Formula; Symmetry; Method; Remark; Formation energy [eV per atom]
SnGeAs₂; I4̄2d, tetragonal; r2SCAN meta-GGA; doubtful: it relaxed to a cell whose proportions differ from the given one's by over 8%; 0.16